{"compound": "SnAsTe3", "space_group": "P-1", "system": "I substituting for Te (4-fold site), 1 in 18", "method": "r2SCAN", "lattice parameter a [angstrom]": 4.093, "lattice constant b [angstrom]": 7.681, "length of lattice vector c [angstrom]": 10.76, "average distance from the impurity site to the 4 nearest atoms [angstrom]": 3.236, "volume change per atom [%]": 1.839}
{"compound": "LiMnBO3", "space_group": "P-6", "system": "neutral O vacancy (site 3 of 3), 36-atom cell", "method": "HSE06", "remark": "not the ground state", "mean radial displacement of the defect's first coordination shell (positive outward) [angstrom]": -0.140, "largest displacement magnitude among host-lattice atoms [angstrom]": 0.288}
{"compound": "Y6CoBr10", "space_group": "P-1", "system": "(010) surface, 8.0 Å film", "method": "HISS", "calculated bandgap [eV]": 0.99}
{"compound": "ordered Rb0.8K0.2F", "space_group": "I4/m", "method": "HSE06", "remark": "doubtful", "hole effective mass (harmonic mean over directions) [m₀]": 2.848}
{"compound": "Sn3Si4C3", "space_group": "P1", "method": "r2SCAN", "mean density of states in a window of roughly ±0.4 eV centred on EF [states/eV per atom]": 0.179}
{"compound": "arsenopyrite-type FeAsSe", "method": "HSE06", "calculated bandgap [eV]": 1.11, "lab value": "band gap = 0.6 eV (arsenopyrite type, ceramic, thermal gap, from resistivity at 600-900 K, resistivity vs temperature)"}
{"compound": "Sn3Ge2Si7", "space_group": "Cm", "system": "As_Ge (next to 4 Si), 1 out of 6", "method": "r2SCAN+SOC", "mean density of states in a window of roughly ±0.4 eV centred on EF [states/eV per atom]": 0.186}
{"compound": "ordered Cu2GeSe0.5S0.5Te2", "space_group": "Cm", "method": "HSE06", "mean density of states in a window of roughly ±0.4 eV centred on EF [states/eV per atom]": 0.190}